Y2Cu2O5 [Pna21], (001) surface, ending in half a plane of O over Cu, from the bulk band edges by DFT-r2SCAN → VBM depth below vacuum 5.65 eV
tetragonal tin(II) oxide, H interstitial migration, singly positive by DFT-HSE06 → 2D migration barrier in the (0 0 1) plane 0.43 eV
pyrochlore-type scandium pyrosilicate, point defect Siᵢ by DFT-HSE06 (remark: further charges may be stable) → (4+/2+) transition level above the valence band 3.84 eV, (4+/2+) transition level below the conduction band 1.83 eV, (2+/0) transition level above the valence band 5.00 eV, (2+/0) transition level below the conduction band 0.67 eV
monoclinic Sr₃B₆O₁₁F₂ [No. 4], point defect F_O, 2a site (0.31, 0.02, 0.69), most favorable growth conditions for the defect by r²SCAN with HSE06 band edges → energy of defect formation with the Fermi level at the gap centre 1.11 eV